Simulation summary

compound & space group & system & method & result \\
\hline
LuCo2Ge2 & I4/mmm & +3% uniaxial strain along [001] & HSE06 hybrid DFT & density of electronic states g(E) within roughly 0.2 eV on either side of the Fermi level 0.232 states/eV per atom; energy difference ΔE with respect to the unstrained lattice 7.963 meV per atom; axial stress under uniaxial loading (tensile positive) 5.544 GPa \\
Cu3Au-type Ni$_3$In & - & - & HSE06 hybrid DFT & volume 12.9 Å³/atom \\